Computed values

Compound, Space group, Case, Functional, Result
C4Si3Ti, P3m1, +1.6% uniaxial strain parallel to [1-100], DFT-PBEsol, "energy relative to the unstrained cell 3.159 meV/atom; uniaxial stress, positive in tension 5.910 GPa"
Sr6ZrO8, Fm-3m, +4.5% uniaxial strain along [111], DFT-r2SCAN, "energy relative to the unstrained cell 15.60 meV/atom; uniaxial stress, positive in tension 6.492 GPa"
NaAlSe2, C2/c, +0.8% biaxial strain in the (001) plane, DFT-PBEsol, "energy relative to the unstrained cell 0.179 meV/atom; mean in-plane stress, positive in tension 0.260 GPa"
zincblende GeSi, -, ε_biax = +2% in the (110) plane, GFN1-xTB (tight binding), "energy relative to the unstrained cell 8.272 meV/atom; mean in-plane stress, positive in tension 2.807 GPa"
AsLa2O2SbZn2, P4mm, ε_biax = +2.4% in the (001) plane, DFT-PBEsol, "energy relative to the unstrained cell 9.794 meV/atom; mean in-plane stress, positive in tension 3.238 GPa"
InGa2AlP4, P-4m2, -0.5% biaxial strain in the (001) plane, GFN1-xTB (tight binding), "energy relative to the unstrained cell 0.356 meV/atom; mean in-plane stress, positive in tension -0.495 GPa"
Ag2CdSSe3Si, Cm, ε_biax = +1% in the (001) plane, DFT-r2SCAN, "energy relative to the unstrained cell 0.798 meV/atom; mean in-plane stress, positive in tension 0.514 GPa"
M'-yttrium orthotantalate, -, "[010], [100] shear strain component = +3%", DFT-r2SCAN, energy relative to the unstrained cell 2.557 meV/atom; shear stress 2.221 GPa